First-principles data

| crystal | symmetry | case | method | result |
|---|---|---|---|---|
| TiVC | R3m | - | DFT (r2SCAN) | basal-plane ρλ 10.27 10⁻¹⁶ Ω m²; product of resistivity and electron mean free path along the c direction 7.566 10⁻¹⁶ Ω m² |
| fcc niobium dihydride | - | +2.4% [001] uniaxial strain, lateral dimensions fixed | RPBE | basal-plane ρλ 8.550 10⁻¹⁶ Ω m²; product of resistivity and electron mean free path along the c direction 7.535 10⁻¹⁶ Ω m² |
| AlB2-type magnesium diboride | P6/mmm | -0.8% strain applied along the [0001] axis | DFT (PBEsol) | basal-plane ρλ 8.463 10⁻¹⁶ Ω m²; product of resistivity and electron mean free path along the c direction 10.02 10⁻¹⁶ Ω m²; energy relative to the unstrained structure 0.456 meV atom⁻¹; uniaxial stress (tension positive) -2.248 GPa |
| LiPd | P-6m2 | - | DFT (PBE) | basal-plane ρλ 9.503 10⁻¹⁶ Ω m²; product of resistivity and electron mean free path along the c direction 33.48 10⁻¹⁶ Ω m² |
| ordered Mo0.5W0.5N | P-6m2 | - | DFT (PBEsol) | basal-plane ρλ 6.039 10⁻¹⁶ Ω m²; product of resistivity and electron mean free path along the c direction 4.697 10⁻¹⁶ Ω m² |
| Hf2CuAl | P4/mmm | - | DFT (r2SCAN) | basal-plane ρλ 10.45 10⁻¹⁶ Ω m²; Poisson's ratio (Hill) 0.320; speed of sound (longitudinal, polycrystalline) 4.269 km s⁻¹; vt (polycrystal) 2.199 km s⁻¹; ΘD (elastic) 282.4 K |
| CsN2 | I4/mmm | - | revPBE | basal-plane ρλ 25.78 10⁻¹⁶ Ω m²; product of resistivity and electron mean free path along the c direction 12.24 10⁻¹⁶ Ω m² |
| nickeline (nickel monoarsenide) | - | -1.5% strain applied along the [0001] axis | DFT (PBEsol) | basal-plane ρλ 7.926 10⁻¹⁶ Ω m²; product of resistivity and electron mean free path along the c direction 7.811 10⁻¹⁶ Ω m²; energy relative to the unstrained structure 1.750 meV atom⁻¹; uniaxial stress (tension positive) -2.679 GPa |
| ditantalum boride (Ta2B) | P-3m1 | fixed Ta2C cell | DFT (r2SCAN) | basal-plane ρλ 7.849 10⁻¹⁶ Ω m²; product of resistivity and electron mean free path along the c direction 12.21 10⁻¹⁶ Ω m² |
| rock-salt columbium carbide | Fm-3m | (111) biaxial strain, ε = +1.6% | DFT (r2SCAN) | basal-plane ρλ 7.317 10⁻¹⁶ Ω m²; product of resistivity and electron mean free path along the c direction 7.018 10⁻¹⁶ Ω m²; energy relative to the unstrained structure 10.54 meV atom⁻¹; average in-plane stress (tensile positive) 9.193 GPa |
| hexagonal close-packed elemental lithium | - | -3% strain applied along the [0001] axis | DFT (PBEsol) | basal-plane ρλ 9.943 10⁻¹⁶ Ω m²; product of resistivity and electron mean free path along the c direction 9.141 10⁻¹⁶ Ω m² |
| Nb2CSi | P-6m2 | fixed W2CSi cell | DFT (r2SCAN) | basal-plane ρλ 12.68 10⁻¹⁶ Ω m²; product of resistivity and electron mean free path along the c direction 20.88 10⁻¹⁶ Ω m² |
| RhCu | P3m1 | - | DFT (r2SCAN) | basal-plane ρλ 6.778 10⁻¹⁶ Ω m²; product of resistivity and electron mean free path along the c direction 8.969 10⁻¹⁶ Ω m² |
| NbP | P-6m2 | - | DFT (PBEsol) | basal-plane ρλ 45.68 10⁻¹⁶ Ω m²; product of resistivity and electron mean free path along the c direction 30.72 10⁻¹⁶ Ω m² |
| HfTi2N3 | I4/mmm | - | DFT (PBEsol) | basal-plane ρλ 5.954 10⁻¹⁶ Ω m²; Poisson's ratio (Hill) 0.234; speed of sound (longitudinal, polycrystalline) 7.793 km s⁻¹; vt (polycrystal) 4.590 km s⁻¹; ΘD (elastic) 699.7 K |
| fcc platinum | - | (001) biaxial strain, ε = -1.5% | DFT (r2SCAN) | basal-plane ρλ 3.592 10⁻¹⁶ Ω m²; product of resistivity and electron mean free path along the c direction 3.650 10⁻¹⁶ Ω m²; energy relative to the unstrained structure 3.790 meV atom⁻¹; average in-plane stress (tensile positive) -3.575 GPa |